DFT results

According to r2SCAN meta-GGA, Br1 H2 Mg1 P1 (space group Pmmn) has a density ρ of 2.11 g/cm^3, an energy above the convex hull of competing phases of 32 meV/atom and a cohesive energy of 2.86 eV per atom.